Calculations on MnVO(PO4) in P-1 with r2SCAN+U yield a mean local plus induced spin moment per Mn atom of 5 μB and a mean local plus induced spin moment per V atom of 2 μB.
With r2SCAN+rVV10, we obtain for C30H22N4O8 in P-1 an average Bader charge of C of 0.36 e, an average Bader charge of H of 0.22 e, an average Bader charge of O of -1.26 e and an average Bader charge of N of -1.36 e.
With r2SCAN meta-GGA, we obtain for Ca3Zn8Al3 in Immm a R at λ = 450 nm of 68 %, a R at λ = 550 nm of 68 %, a R at λ = 633 nm of 69 % and a R at λ = 650 nm of 69 %.
With r2SCAN+rVV10, we obtain for GdZrSb in I4/mmm a mean ε2 over 800–2500 nm (interband only, no Drude term) of 25.
Calculations on LiTl2YBr6 in P21/c with r2SCAN+rVV10 yield an average Bader charge of Li of 0.92 e, an average Bader charge of Tl of 0.71 e, an average Bader charge of Y of 2.09 e and an average Bader charge of Br of -0.74 e.
Calculations on CaAuInAl in C2/m with r2SCAN meta-GGA yield an E_f of -0.63 eV/atom.
Calculations on CaCu5Ga7 in Imm2 with r2SCAN meta-GGA yield a spectral extent of optical hyperbolicity of 0.00 eV and a mean ε2 over 800–2500 nm (interband only, no Drude term) of 55.
With r2SCAN+U+rVV10, we obtain for RbPbVBr6 in C2 an effective mass of electrons of 19.00 m0.
With r2SCAN meta-GGA, we obtain for K3Pr2AcO6 in C2/m an effective mass of electrons of 0.74 m0.
Calculations on NiPtCu6 in P4/mmm with r2SCAN meta-GGA yield a volume of 11.8 Å^3/atom.
Calculations on Sr3CdRhO6 in R-3c with r2SCAN meta-GGA yield an electric field gradient V_zz at Rh of -15.6 ×10²¹ V/m², a rhodium electric field gradient (EFG) asymmetry parameter of 0.22, an electric field gradient V_zz at O of 7.25 ×10²¹ V/m², an oxygen electric field gradient (EFG) asymmetry parameter of 0.77, a magnitude of the O quadrupole coupling constant of 4.49 MHz and a highest O NQR frequency of 1.23 MHz.
Calculations on Ga2GeTe4 in I-4 with r2SCAN with spin–orbit coupling yield a valence-band spin-splitting energy of 88 meV and a spin-orbit-induced spin splitting in the conduction band of 0.00 meV.
Calculations on La2Pt4Ge3P in Pm with r2SCAN meta-GGA yield a real part ε_1 of the complex permittivity for 633 nm light of -1.5 and an imaginary part of the dielectric function at 633 nm of 12.
With r2SCAN+rVV10, we obtain for H2O in C2221 a hole eff. mass (c direction) of 2.5 m0, a b-axis hole effective mass of 5.9 m0 and a hole mass along the a-axis of 10 m0.
With r2SCAN meta-GGA, we obtain for La3WO6(BO3) in P63 a density of states effective mass for electrons of 5.0 m0, an effective conduction band density of states (300 K) of 2.8e+20 cm⁻³, an energy offset of the second conduction band from the first of 0.06 eV, an effective mass of holes of 9.4 m0, a m_dh* of 17 m0 and a valence-band effective DOS at 300 K of 1.8e+21 cm⁻³.
With r2SCAN meta-GGA, we obtain for Cu3Te2Se in Imm2 a modulus of elasticity in shear of 9.9 GPa, a Young's modulus (Y) of 28.3 GPa, a Poisson's ratio (μ) of 0.43, a density of 6.27 g/cm³, a K of 64.9 GPa and an A_U of 2.2.
With r2SCAN+U, we obtain for Bi2MgMnO6 in R3 a ratio of bulk to shear moduli (K/G) of 1.89, a longitudinal acoustic velocity of 4.87 km/s, a transverse sound velocity of 2.71 km/s, an average elastic wave velocity v_m of 3.02 km/s, a T_D of 393 K and a minimum phonon thermal conductivity of 1.1 W m-1 K-1.
With r2SCAN+U, we obtain for Sr3CoMn2O9 in C2/m a R at λ = 450 nm of 28 %, a R at λ = 550 nm of 37 %, a R at λ = 633 nm of 35 % and a R at λ = 650 nm of 33 %.
With r2SCAN+rVV10, we obtain for Cs3Er2Br9 in R-3c a density of states effective mass for electrons of 3.7 m0, an effective conduction band density of states (300 K) of 1.8e+20 cm⁻³, an energy offset of the second conduction band from the first of 0.00 eV, an effective mass of holes of 1.9 m0, a m_dh* of 1.7 m0 and a valence-band effective DOS at 300 K of 5.4e+19 cm⁻³.
With r2SCAN+rVV10, we obtain for Na2PuCl5 in Cmcm a shortest Pu–Cl distance of 2.64 Å and a shortest Na–Cl distance of 2.72 Å.
With HSE06 hybrid DFT, we obtain for Sr2ZrVO6 in P21/c a calculated minimum vertical gap between the valence and conduction bands of 2.30 eV.
Calculations on K2Ac2Zr3O10 in I4/mmm with r2SCAN meta-GGA yield a n(Zr 4d) per atom summed over filled states of 1.8, a Zr 4d-band center vs. VBM (occupied states) of -2.63 eV, a n(O 2p) per atom summed over filled states of 4.9 and an O 2p-band center vs. VBM (occupied states) of -1.62 eV.
With r2SCAN meta-GGA, we obtain for ErNiAl in P-62m an average Bader charge of Er of 1.44 e, an average Bader charge of Ni of -2.05 e and an average Bader charge of Al of 0.61 e.
Calculations on KAl2Br8 in P-1 with r2SCAN+rVV10 yield an effective mass of electrons of 45.00 m0.
Calculations on KUNbO6 in Pnma with r2SCAN meta-GGA yield a calculated SOC-corrected minimum direct gap of 2.09 eV.
With r2SCAN meta-GGA, we obtain for CaGaGe in Imm2 an orbital-resolved DOS at E_F for Ca 3d (eV⁻¹ per Ca atom) of 0.29, an orbital-resolved DOS at E_F for Ga 4s (eV⁻¹ per Ga atom) of 0.058, an orbital-resolved DOS at E_F for Ga 4p (eV⁻¹ per Ga atom) of 0.18, an orbital-resolved DOS at E_F for Ge 4s (eV⁻¹ per Ge atom) of 0.039 and an orbital-resolved DOS at E_F for Ge 4p (eV⁻¹ per Ge atom) of 0.13.
With r2SCAN meta-GGA, we obtain for LaSc in P4/mmm a plasma energy ħω_p of 4.38 eV, an rms electron group velocity at E_F of 4.57 ×10⁵ m/s, a ρλ of 12.2 ×10⁻¹⁶ Ω m², a lowest Drude plasma frequency of 4.06 eV, a highest plasma frequency ω_p in any direction of 4.52 eV and a product of resistivity and electron mean free path along the most favourable axis of 11.2 ×10⁻¹⁶ Ω m².
Calculations on YAgIn6 in Cmmm with r2SCAN meta-GGA yield an absorption cross section per particle volume (C_abs/V) for a small sphere immersed in water, 400 to 700 nm of 9.9 μm²/μm³ and an absorption cross section per particle volume (C_abs/V) for a small sphere immersed in water, 700 to 1350 nm of 2.2 μm²/μm³.
Calculations on CaCoB14 in Imma with r2SCAN meta-GGA yield a volume of 7.9 Å^3/atom.
With r2SCAN meta-GGA, we obtain for ErMoO4Cl in C2/m a ΔE(VB1–VB2) of 0.25 eV.
With r2SCAN+U+rVV10, we obtain for Li3Mn2Br8 in C2/m a volume of 26.3 Å^3/atom.
Calculations on PbPdP2O7 in Pnma with r2SCAN meta-GGA yield a b-axis hole effective mass of 0.35 m0.